With PBE0-D3(BJ)//ωB97X-D3(BJ), we obtain for the reaction NiHBr(g) + e⁻ → NiBr(g) + H⁻(g) (remark: not checked against measurements) a 0 K thermochemical threshold energy of 1.73 eV.
Calculations on the reaction [S]* + Ru(tmm)(CO)3 → [S]Ru(tmm)(CO)2* + CO (Ru(tmm)(CO)3 = tricarbonyl(trimethylenemethane)ruthenium) at a full inhibitor layer of benzenethiol (bound by PhSH → C6H5* + S* + ½ H2; 1.9 per nm²) on bare Ru(0001) slab (A = 1.57 nm² per cell) with rev-vdW-DF2//r²SCAN+rVV10 (remark: not checked against measurements; an unconfirmed saddle) yield an E_TS − E(separated reactants) of 1.01 eV and an E_a from the adsorbed state of 1.54 eV.
Calculations on gaseous HfMe3 (name: trimethylhafnium) with CCSD(T)//ωB97X-D3(BJ) (remark: not checked against measurements) yield a vertical ionisation energy (VIE) of 6.58 eV, an ionization energy (adiabatic) of 6.27 eV, a vertical electron affinity EA_v of 0.55 eV, an EA_ad of 0.68 eV and a vertical photodetachment energy of the anion of 0.67 eV.
With ωB97M-V//ωB97X-D3(BJ), we obtain for TiF3Cl⁺ → Cl⁺ + TiF3 in the gas phase (remark: not checked against measurements) an energy change on dissociation at 0 K of 4.83 eV.
Calculations on Be replacing Cd at the I_2 fault, (0001) plane, in cadmium sulfide (CdS) (No. 186) (net charge 0 e) with r2SCAN (remark: not checked against measurements) yield a segregation energy at the site closest to the fault plane (negative = bound) of -0.006 eV, an E_seg at the most stable site near the fault, negative for binding of -0.015 eV and a Δγ per 1% of sites (dilute random solution estimate) of -0.6 mJ/m².
With PBEsol on HSE06 geometries, we obtain for an O vacancy (charge 0; 0.3 Å into the amorphous Al2O3 from the interface; nearest its centre are Al at 1.6 Å, Hf at 1.8 Å and Hf at 2.1 Å) in a stack of non-crystalline HfO2 layer over a non-crystalline Al2O3 underlayer (remark: atoms' shifts narrowly missed their lab check; one small model of the interface) a change in initial-state O 1s binding energy caused by the defect at one atom 3.5 Å from its centre of -0.07 eV, a change in initial-state Hf 4f binding energy caused by the defect at one atom 3.5 Å from its centre of -0.04 eV and a change in initial-state Al 2p binding energy caused by the defect at one atom 3.6 Å from its centre of 0.06 eV.
With PBE0-D3(BJ), we obtain for gaseous VO(OtBu)3 a molecular dipole moment of 0.42 D, a HOMO level of -7.64 eV, a computed E_gap (HOMO-LUMO) of 6.15 eV, a ZPE correction to the electronic energy of 1002.6 kJ mol⁻¹, a S⦵(298 K) of 638 J/(mol K) and a harmonic wavenumber of the strongest infrared band of 1011 cm^-1.
Calculations on polar orthorhombic (Pca21) ZrO2 with Gd on 6.25% of the cation sites and compensating vacancies on 1.56% of the O sites ((001) film at -3% biaxial strain, one quasi-random Zr30Gd2O63 cell, single domain, axis 1 the long one and 3 along the polarization as counted from fluorite) with r²SCAN+rVV10 (remark: functionals disagree widely) yield a clamped-ion term e33^(0) of 0.66 C/m² and an e33^int of -0.38 C/m².
Calculations on a slab model of the tetragonal ZrO2 (100) surface (P42/nmc, free-standing, 8 cation layers) (3 adsorbed H2O per face per 37 Å² surface unit cell, indices based on a 3.6 × 3.6 × 5.2 Å unit cell) with r²SCAN+rVV10 (remark: not checked against measurements) yield a ⟨M–O⟩ bond length of 3-coordinated surface O atoms of 2.12 Å, an average Bader charge on surface O atoms bonded to 3 cations of -1.32 e, an average M–OH bond length for surface OH coordinated to 1 cation of 2.07 Å, an average Bader charge on surface OH species coordinated to 1 metal atom of -0.70 e, an average metal–OH bond length of surface μ_2-OH of 2.25 Å and a mean net Bader charge of OH bridging 2 cations at the surface of -0.71 e.
With r2SCAN, we obtain for a Zn atom (bonded to 4 O and 1 H; to 4 O without the defect; 1.82 Å from the defect) at interstitial H (charge -1; as H on metal; nearest metals In at 1.8 Å, Zn at 1.8 Å, Ga at 2.8 Å, In at 2.9 Å and Zn at 3.0 Å) in a-In–Ga–Zn–O with cation ratio In:Ga:Zn = 4:2:3 (remark: not checked against measurements; a learned potential made the glass; usually not the lowest form at this charge; without the cell's charged background, about 0.2 eV higher per unit of positive charge; with the core hole its sign may differ) an initial-state Zn 1s core-level shift (CLS) from the mean Zn binding energy in the defect-free film of 0.30 eV and an initial-state Zn 1s core-level binding energy shift relative to the same atom in the defect-free structure of 0.16 eV.
With r²SCAN + spin-orbit coupling, we obtain for NaHg2 (No. 191) (geometry optimized at the r²SCAN level) (remark: the lattice has imaginary phonons at 295 K in one or more functionals) a ballistic-limit conductance per cross-sectional area, current crossing the (0001) plane of 0.666 ×10¹⁵ S/m², a ballistic-limit conductance per cross-sectional area, current crossing the (10-10) plane of 0.517 ×10¹⁵ S/m², a ballistic-limit conductance per cross-sectional area, current crossing the (11-20) plane of 0.514 ×10¹⁵ S/m² and a ballistic-limit conductance per cross-sectional area, current crossing the (10-11) plane of 0.596 ×10¹⁵ S/m².
With a mean-field microkinetic model on r²SCAN+rVV10//rev-vdW-DF2 (worse than guessing on published processes), we obtain for the thermal ALD cycle TaBr5 → purge → SiH4 → purge → H2 → purge for TaSi2 on the Si-terminated (10-12) surface of TaSi2 (doses: 10 Pa for 2 s then 100 Pa for 10 s then 100 Pa for 10 s, with 5 s purges) (remark: this model missed its lab check; some by-products' volatility is assumed; saturation is unsure, as dense layers rebuild the surface; no growth of TaSi2; that may be false, as this functional puts deposition too far uphill) a net Si deposition per ALD cycle at 200 °C of 0.035 atoms/nm², a net Ta deposition per ALD cycle at 200 °C of 0.018 atoms/nm², a net Si deposition per ALD cycle at 300 °C of 0.081 atoms/nm² and a net Ta deposition per ALD cycle at 300 °C of 0.041 atoms/nm².
With PBE0-D3(BJ) on r²SCAN+rVV10 geometries, we obtain for the reaction Si-N + HF → Si-F + H-N of one molecule with one Si-N bond in amorphous SiBCN with 8% H (modelled as Si28B24N54C8H10) (at one 1.67 Å bond picked as typical, with the attacked Si bonded to 3 N and 1 C, and the leaving N to 3 Si at angles of 124° and 140° to the bond) (remark: the glass is a bond-switching model; this glass's gap and easiest reactions may be those of defects) a computed Γ-point band gap of the cell before the molecule is introduced of 3.82 eV.
With HSE06+D3(BJ), we obtain for an O dangling bond (back-bonded to two Hf atoms) with added H near the amorphous HfO2/monolayer WSe2 interface (a-HfO2 side of interface 2, d = 1.4 Å) (remark: one site in one model; shallow levels aren't counted; a lower structure may be missing) a q (stable for all E_F in the 1L-WSe2 gap) of 0.00 e.
Calculations on the reaction HfCp(NMe2)3 → C11H22HfN3* + H* (by C-H scission; HfCp(NMe2)3 = (cyclopentadienyl)tris(dimethylamido)hafnium) at a full inhibitor layer of N,N-dimethylaniline (bound by PhNMe2 → C8H10N* + ½ H2; 2.0 per nm²), less one molecule per cell, on bare W(110) slab (lateral cell area 1.48 nm², under 10 Pa of gas) with transition-state theory on optB88-vdW//r²SCAN+rVV10 (remark: not checked against measurements; assumes that the H is carried off; with estimated vibrations) yield a log10(r_net / s⁻¹) per site at 150 °C, competing reactions neglected of 4.1, a log10(r_net / s⁻¹) per site at 250 °C, competing reactions neglected of 4.1 and a log10(r_net / s⁻¹) per site at 350 °C, competing reactions neglected of 3.9.
With HSE06, we obtain for a self-trapped hole center in the peroxide configuration (q = +2) in a-InGaZnO4 (quench rate 3 K ps⁻¹) (on atoms up to a few Å from a valence-band-edge O atom initially bound to Ga at 1.80 Å and to Zn at 1.91 and 1.98 Å) (remark: a learned potential made the glass; not checked against measurements, and a related check on crystals missed; one site in one model) a (0/2+) level's depth below the conduction band minimum of 1.87 eV and a (0/2+) level relative to the valence band maximum of 0.77 eV.
Calculations on the gas-phase dissociation PH2(OiPr) → PH2 + OiPr with ωB97M-V//ωB97X-D3(BJ) (remark: not checked against measurements) yield a bond dissociation energy D_0 of 3.43 eV.
Calculations on an isolated neutral Y–In atom pair (lowest-energy electronic solution found, classical scattering integral over the repulsive part of the pair potential, energy as E_CM) with scalar-relativistic r²SCAN (remark: not checked against measurements) yield a σ_MT(E = 100 eV) of 5.26 Å², a σ_MT(E = 300 eV) of 3.25 Å², a σ_MT(E = 1000 eV) of 1.82 Å² and a σ_MT(E = 3000 eV) of 0.968 Å².
Calculations on a parallel bilayer of HfS2 on H-MoTe2 in AbA AbC stacking (sites lettered from the bottom, anions in capitals, strained to a common lattice) with r²SCAN+rVV10 (remark: not checked against measurements; rough, as the gap is nearly or fully closed) yield a relative energy vs. AbA BcA stacking of 78.01 meV per unit cell, an interlayer distance between facing atomic planes of 3.851 Å and a potential step (top vacuum minus bottom vacuum) of -233.7 mV.
With B2GP-PLYP-D3(BJ)//ωB97X-D3(BJ), we obtain for dissociative ionization of gas-phase TiCl3(NC4H8) by electron impact to give TiCl2(NC4H8)⁺ + Cl + 2e⁻ (ligand: pyrrolidino) (remark: not checked against measurements) a 0 K thermochemical threshold energy of 11.52 eV.
Calculations on F atom adsorbed on the clean Re(0001) surface (0.95 adsorbates per nm²) with r²SCAN+rVV10 yield a surface preparation energy (distortion to the adsorption geometry) of 0.17 eV, an interaction energy of the deformed adsorbate and surface of -4.62 eV, an E_ads,nl (nonlocal dispersion part of the adsorption energy) of -0.11 eV, a change in zero-point vibrational energy on adsorption of 0.05 eV and a highest-frequency harmonic mode of the adsorbate of 350 cm^-1.
Calculations on a 4-atom W cluster on bare AlN(10-10) (unreacted with the surface) with r²SCAN+rVV10 (remark: this method missed its lab check) yield an energy of the heaped or upright form less the flat-lying form of 0.67 eV.
Calculations on the reaction WF4(NH2)(g) + e⁻ → WF3(NH2)(g) + F⁻(g) with r²SCAN-D4//ωB97X-D3(BJ) (remark: not checked against measurements) yield a 0 K thermochemical threshold energy of 2.24 eV.
Calculations on the gas-phase reaction MoO2Br2 + Si(OH)(NH2)3 → MoO2(OSi(NH2)3)Br + HBr (second reactant: a molecular model of a silanol on nitride; surface modeled: silicon nitride) with ωB97M-V//ωB97X-D3(BJ) (remark: not checked against measurements; the new group bends back onto the metal, which a surface may not allow) yield a ΔH_r(T = 298 K) of -12.7 kJ mol⁻¹, a Gibbs free energy of reaction at 100 °C and 1 bar of 3.3 kJ mol⁻¹, a Gibbs free energy of reaction at 200 °C and 1 bar of 8.1 kJ mol⁻¹, a Gibbs free energy of reaction at 300 °C and 1 bar of 13.0 kJ mol⁻¹ and a Gibbs free energy of reaction at 400 °C and 1 bar of 18.0 kJ mol⁻¹.